First-principles data

According to transition-state theory on PBEsol, a single V adatom on bare α-quartz SiO₂(0001), closed by siloxane bridges (remark: the same calculation in r2SCAN+rVV10 missed its lab check on barriers; the search for paths was incomplete; a saddle lies slightly off the traced path; the prefactor is assumed, and may be tenfold off) has an adatom hop rate per path along the second-easiest diffusion direction at 25 °C of 2.1e+08 s⁻¹, an adatom hop rate per path along the second-easiest diffusion direction at 100 °C of 2.1e+09 s⁻¹, an adatom hop rate per path along the second-easiest diffusion direction at 250 °C of 3.1e+10 s⁻¹ and an adatom hop rate per path along the second-easiest diffusion direction at 400 °C of 1.5e+11 s⁻¹.
According to rev-vdW-DF2//r2SCAN+rVV10, the etch step (*N)2(*NH)SiF + HF(g) + NH3(g) → (*N)(*NH)SiF2 + *NH + NH3(g) (HF breaking the Si-N back bond (to *N), with NH3 as the proton's relay) on a-Si₃N₄ surface at coverages of 4.3 nm⁻² for NH₂ and 4.3 nm⁻² for NH (at the Si that starts bonded to F at 1.61, N at 1.70, N at 1.78 and N at 1.82 Å, whose 1.78 Å bond breaks, 1.16 nm² cell) (remark: not checked against measurements; a better way to the gas may need less; its edge-sharing tetrahedra may be unusually reactive; one patch of a glass that a learned potential made; one site of one small amorphous model; other bonds change too; the surface is metastable, as it has a lower form) has a desorption energy of the gas-phase product of 0.22 eV.
According to r2SCAN+rVV10, a single cobalt adatom on Ru(0001) whose surface layer is a quarter Zr (remark: this method missed its lab check on metal adatoms; the added element's arrangement is assumed) has an adsorption energy referenced to the isolated gas-phase atom (negative if bound) of -4.499 eV.
According to DFT-HSE06, gold incorporated on the zirconium sublattice (Au_Zr) in m-zirconium(IV) oxide (net spin 1 μB at charge 0 and 0 μB at charge -1) (remark: one charge is never the lowest (negative U)) has an ε(−1/0) − E_v of 1.11 eV and an E_c − ε(−1/0) of 4.18 eV.
According to rev-vdW-DF2, SiH₃SiH₂ on the Si-terminated (10-12) surface of TaSi₂ precovered with 7.9 Br/nm² (1.53 nm² cell) (remark: the surface itself rearranges; an adsorbed state may be short-lived; the layer has a lower arrangement that the search missed; may include a further rebuilding of the surface) has a d_min(Si_ads-Si_surf) of 2.43 angstrom, a d_max(Si-H) within the adsorbate of 1.50 angstrom and an internal Si-Si bond length of the adsorbate of 2.35 angstrom.
According to harmonic transition-state theory on RPBE//rev-vdW-DF2, conversion of surface-bound cyclo[CCCH₂CH₂CCCH₂CH₂] to cyclo[CCCH₂CH₂CCCH₂CH] by O adatoms, with OH* as co-product, on Ir(100) has a log10 k_fwd (s⁻¹ per site, unit coverages) at 200 °C of 2.3, a log10 k_fwd (s⁻¹ per site, unit coverages) at 300 °C of 4.2, a log10 k_fwd (s⁻¹ per site, unit coverages) at 400 °C of 5.6 and a log10 of the reverse reaction rate per site in s⁻¹ at unit coverages and 300 °C of 2.8.
According to DFT-PBEsol, Ar migration by the interstitial mechanism in rhombohedral LaAlO3 (R-3c) (path: the lowest for long-range travel, charge 0) (remark: not checked against measurements) has a migration barrier of 0.98 eV.
According to r2SCAN+rVV10, a surface O atom (bonded to 3 Al, and to Ti of the adsorbate; 0.1 Å below the adsorbate-free surface's top heavy atom; one of 3 alike) beside intact adsorbed TiF4 on bare alpha-Al₂O₃ (0001) (coverage 0.73 per nm²) (remark: partly dissociated, with a bond stretched by over 18%) has a minimum O–Al bond length of 1.82 angstrom, a longest O–Al bond length of 2.02 angstrom and an O–Ti bond length to the adsorbate of 2.05 angstrom.
According to LAK on r2SCAN geometries, an In atom (with a share of the trapped electrons; neighbours O at 2.15, 2.19, 2.25, 2.29 and 2.37 Å; nearest metal Zn at 2.88 Å; 2.88 Å from the defect) at interstitial H (charge -1; as a hydroxyl; nearest metals Zn at 2.5 Å, In at 2.7 Å, In at 2.9 Å, In at 2.9 Å and In at 3.1 Å) in amorphous In-Zn oxide (In:Zn = 5:1) (remark: such values missed their lab check, which had only other elements; a learned potential made the glass; it may ionize in a larger cell; metals trap two of the electrons, and in HSE06 such forms are almost never as stable as charge +1; includes a lasting rearrangement of the glass) has a ¹¹⁵In quadrupole coupling C_Q (eQV_zz/h) of -180 MHz and an electric field gradient asymmetry parameter of 0.44.
According to r2SCAN ΔSCF on r2SCAN+rVV10 geometries, an O atom (in ClOS; bonded to S, and to Hf of the surface) of reacted SOCl2 (split into ClOS (on Hf and O) and Cl (on Hf)) on bare monoclinic HfO2(-111) (coverage 0.76 per nm²) (remark: its lab check passed, but had no case like this; other products may be lower) has an O 1s core-level binding energy (CLBE, from the surface's pre-adsorption vacuum level, aligned to one measured peak) of 537.83 eV, an O 1s binding energy shift relative to the substrate peak of 2.35 eV, an initial-state term of ΔE_B(O 1s) relative to the substrate line of 1.91 eV and an O 1s final-state shift vs. the substrate line of 0.44 eV.
According to DFT-r2SCAN, dissolved Fe in RhSi (Pnma) (rich limits set by the pure elements or spontaneous vacancies, ignoring other compounds) (remark: this method missed its lab check; this route is in doubt) has a Rh-rich equilibrium activation enthalpy of diffusion via V_Rh, with its most stable site as the zero of energy of 6.19 eV and a Si-rich equilibrium activation enthalpy of diffusion via V_Rh, with its most stable site as the zero of energy of 3.96 eV.
According to HSE06-D3//r2SCAN+rVV10, Ti(NMe2)4 adsorbed on fluorinated β-Ga2O3(010), with 2.9 terminal F and 8.7 bridging F per nm² (coverage 0.73 per nm², intact) (remark: not checked against measurements; the surface is metastable, as it has a lower form) has a ΔE_ads (negative means binding) of -3.42 eV.
According to RPBE, Ti segregated at the Σ5 (210)[001] symmetric tilt grain boundary in fcc Al (one solute atom per 0.89 nm²) (remark: the same calculation in r2SCAN missed its lab check; may depend on the cell's size) has a segregation energy at the most stable site, relative to a substitutional site in bulk Al (negative = favorable segregation) of -0.12 eV.
At the DFT-PBEsol level, the band of the antisymmetric Hf-Cl stretch of Cl bonded to Hf and In (one mode per cell) at the reacting site after the step HfCl4 → HfCl3* + Cl* on uncovered InP(110) (1.5 nm² cell) (remark: the product may have lower forms) shows a harm. freq. of 354 1/cm.
At the r2SCAN+rVV10 level, the reaction Cl* + H* → HCl(g) (recombinative desorption) at the two atoms of one dimer (Ge-Cl and Ge-H) on otherwise clean Si(001)-2×1, with its top three layers of Ge (2.36 nm² cell) (remark: not checked against measurements) shows a reaction energy with products still adsorbed of 1.59 eV and a product desorption energy of 0.32 eV.
According to r2SCAN+rVV10, zinc blende GaN with Be on 25% of the cation sites and Ge on 25% of the cation sites (stress-free, one quasi-random Ga24Be12Ge12N48 cell) has an effective CN of N of 3.9 and a mean bond distance of N to its bonded neighbours of 1.877 angstrom.
According to HISS, interstitial O near the interface of amorphous HfO2 on amorphous Al2O3 (1.9 Å into the amorphous Al2O3 from interface 1, bonded to 1 Al + 2 Hf at charge +2, bonded to 2 Al + 1 Hf at charge -2, Fermi level at the VBM of amorphous HfO2, against O2 molecules) (remark: one site in one model; the defect moves or rebonds away from this site; not converged with the cell's size; its depth differs with its charge; not checked against measurements) has a formation energy for a defect charge of +2 of -2.13 eV and a formation energy for a defect charge of -2 of 6.35 eV.
At the DD-PBE0 on HSE06 geometries level, Al on La's site next to Al on La's site in hexagonal La2O3 (P-3m1) (charge +1, spin 1/2, about C1 symmetry) shows a total aluminum spin population of 0.00 electrons, a total lanthanum spin population of -0.01 electrons and a total oxygen spin population of 1.01 electrons.
According to LAK on r2SCAN geometries, an In atom (bonded to 6 O; to 5 O without the defect; 2.57 Å from the defect) at an O vacancy holding two H (charge +2; as one H on metal and a hydroxyl; the missing O was bonded to 1 In, 1 Ga and 1 Zn; nearest metals Ga at 1.7 Å, In at 2.3 Å, Zn at 2.4 Å, In at 3.3 Å and Zn at 3.4 Å) in amorphous mixed oxide of indium, gallium and zinc in the atomic proportions 2:1:2 (remark: such values missed their lab check, which had only other elements; a learned potential made the glass) has a ¹¹⁵In quadrupole coupling C_Q (eQV_zz/h) of 156 MHz.
According to CCSD(T)//ωB97X-D3(BJ), gaseous SiCpMe3 (name: (cyclopentadienyl)trimethylsilane) (remark: not checked against measurements) has an ionisation energy (vertical) of 8.34 eV and an IE_ad of 7.93 eV.
According to RPBE//rev-vdW-DF2, the reaction Ni(CH3N(CH3)CH2C(CH3)O)(dmap)* → Ni(dmap)* + CH3N(CH3)CH2C(CH3)O* on Al-terminated NiAl(100) (dmap: 1-dimethylamino-2-propoxide) (remark: close to its periodic image, so may depend on the cell's size; an earlier saddle may be higher) has a forward barrier E_a,fwd, referenced to the adsorbed reactant of 0.59 eV.
At the r2SCAN ΔSCF level, the metal atom (of those within 4 Å) whose 1s level changes most at interstitial H (charge +1) in amorphous mixed oxide of indium, gallium and zinc in the atomic proportions 2:2:1 (remark: not checked against measurements; a learned potential made the glass; without the cell's charged background, about 0.2 eV higher per unit of positive charge; some sites include a lasting rearrangement of the glass) shows an E_b(Zn 2p, highest of 11 Zn sites) − E_b(Zn 2p, defect-free film mean) of 0.68 eV.
At the DFT-HSE06 level, nickel incorporated on the tin sublattice (Ni_Sn) in tetragonal rutile tin(IV) oxide (charge -2, spin 1, about D2h symmetry, nucleus: Ni with 6 O at 2.08 to 2.09 Å, part of the defect and with the most spin) (remark: transition-metal guests' couplings missed their lab check; the orbital term is left out, and may be large) shows an axial nickel-61 hyperfine coupling constant b (convention A∥ = a + 2b) of -3.80 MHz.
According to r2SCAN-D4/SMD//B3LYP-D4, H₃PO₄-promoted Si–O bond cleavage by water in the titanium silicate cluster SiF₃-OTi(OH)₃ in aqueous solution (3 further explicit waters, etchant at 1 mol/L, associative path) (remark: this method missed its lab check; includes the metal's uptake of water; the metal may hold too few waters; forms with a further bridge, which can be much lower, were left out) has a Gibbs free energy of the third intermediate (adduct) relative to the separated reactants at 25 °C of -2.7 kJ mol⁻¹, a G_rel of TS4 (Si-O scission, H transfer, T = 25 °C, isolated reactants as zero) of 33.5 kJ mol⁻¹ and a Gibbs free energy of the product complex relative to the separated reactants at 25 °C of 6.7 kJ mol⁻¹.
At the DFT-r2SCAN level, an O atom (bonded to 1 In, 1 Ga and 2 Zn; to 1 In and 3 Zn without the defect; 1.72 Å from the defect) at an O vacancy (charge 0; the missing O was bonded to 2 Ga and 1 Zn; nearest metals Ga at 1.0 Å, Ga at 2.0 Å, Zn at 2.4 Å, Zn at 3.1 Å and Zn at 3.6 Å) in amorphous mixed oxide of indium, gallium and zinc in the atomic proportions 1:3:6 (remark: not checked against measurements; a learned potential made the glass; with the core hole its sign may differ) shows an initial-state O 1s core-level binding energy shift relative to the O average in the defect-free film of 0.33 eV and an initial-state ΔBE(O 1s) vs. the same atom without the defect of 0.63 eV.
According to DFT-r2SCAN, an Ir atom inserted into amorphous Ga₂O₃ (charge +2, mean over cells' lowest sites) (remark: a learned potential made the glass; charge or spin leaves the guest in some cells) has a Bader charge on the Ir atom of 1.16 e and a total spin moment M_tot of 1 μB.
According to RPBE on r2SCAN geometries, Bi migration by the vacancy mechanism in TiN (Fm-3m) (on Ti's site, paired with a vacancy of Ti) (remark: not checked against measurements; activation energies built on it missed their lab check) has a barrier to long-range 3D migration of 3.26 eV and a peak energy of the highest impurity–vacancy exchange step, measured from the most strongly bound impurity–vacancy pair of 2.13 eV.
At the ωB97X-D3(BJ) level, the homogeneous gas-phase protolytic reaction between GeH(OCH₃)₃ and CH₃OH producing Ge(OCH₃)₄ and H₂ shows an entropy of activation at 298 K with respect to the free reactants (singlet channel, 1 bar standard state) of -174.3 J/(mol K) and a vibrational zero-point component of Δ‡H on the singlet PES referenced to the separated reactants of -6.9 kJ mol⁻¹.
At the RPBE + harmonic transition-state theory on rescaled rev-vdW-DF2 geometries and vibrations level, inward fluorine diffusion at ZrSi₂(021) (Si-terminated) (axes c < a < b, the most weakly bound atom of an adsorbed layer of 9.8 F atoms/nm² (6 per cell), with the others left on the surface, from its most stable site up to 2.58 Å deep to that 2.58 to 5.16 Å deep) (remark: not checked against measurements; metastable, as a structure with a displaced host atom lies lower; the saddle leads to a state with another adatom moved) shows a log₁₀(k/s⁻¹) at 200 °C of 5.9, a log₁₀(k/s⁻¹) at 300 °C of 7.2 and a log₁₀(k/s⁻¹) at 400 °C of 8.0.
At the DFT-HSE06 level, Al on Si's site next to interstitial Ni in diamond cubic Si (Fd-3m) (net spin 1 μB at charge 0 and 0 μB at charge -1) (remark: such barriers missed their lab check, and real ones can be far lower) shows a classical barrier to electron trapping by the defect in charge state 0, from configuration-coordinate curves of 0.46 eV, a non-radiative electron-capture barrier by Marcus theory, starting from charge state 0 of 0.20 eV and a Marcus hole-capture barrier, q = -1 of 0.77 eV.
According to r2SCAN+rVV10, 1T-ZrS₂ monolayer, free-standing, with adjacent upper-face and lower-face S vacancies at minimum separation and one Nb atom (at the transition state for passing through) (remark: the spin state depends on the k-mesh) has a μ_Nb (Hirshfeld) of 1.99 μB and a total spin moment M_tot of 1 μB.
At the DFT-r2SCAN level, a Zn atom (with a share of the trapped electrons; neighbours O at 1.98, 2.06 and 2.15 Å; nearest metal Zn at 2.44 Å; 1.75 Å from the defect) at an O vacancy with one H 3.7 Å away (charge -1; as H on metal; the missing O was bonded to 4 Zn; the metals nearest to the vacant site are Zn at 1.3 Å, Zn at 1.7 Å, Zn at 1.7 Å, Zn at 2.8 Å and In at 3.3 Å) in a-In-Zn-O (cation ratio In:Zn = 1:3) (remark: not checked against measurements; a learned potential made the glass; it may ionize in a larger cell; metals trap two of the electrons, and in HSE06 such forms are almost never as stable as charge +1; includes a lasting rearrangement of the glass; without the cell's charged background, about 0.2 eV higher per unit of positive charge; with the core hole its sign may differ) shows an initial-state Zn 1s core-level binding energy shift relative to the Zn average in the defect-free film of 0.51 eV and an initial-state ΔBE(Zn 1s) vs. the same atom without the defect of 0.42 eV.